Calculated properties

Within HSEsol, LiMg7Hg23BS32 (Cm) is found to have a formation energy of -0.57 eV per atom. Within DFT (r2SCAN), Na₂SiB₃ (R3̄m) is found to have a formation energy of -0.09 eV per atom.